Calculated properties

Ni<sub>2</sub>IrNb<sub>3</sub> in P4/mmm, on the lattice of Nb3IrPt2
functional: r2SCAN meta-GGA
lowest optical-branch frequency at the BZ center (negative for an imaginary mode): 65.84 cm⁻¹

Zn<sub>2</sub>Pb<sub>3</sub>S<sub>2</sub>Se<sub>3</sub> in R3m, on the lattice of Pb3Sn2S2Se3
functional: DFT (PBEsol)
lowest optical-branch frequency at the BZ center (negative for an imaginary mode): -36.97 cm⁻¹

CoGaLa<sub>2</sub>O<sub>6</sub> in R-3
functional: DFT (PBEsol)
lowest optical-branch frequency at the BZ center (negative for an imaginary mode): 56.90 cm⁻¹

L10 PtNi in P4/mmm
functional: DFT (PBEsol)
lowest optical-branch frequency at the BZ center (negative for an imaginary mode): 184.1 cm⁻¹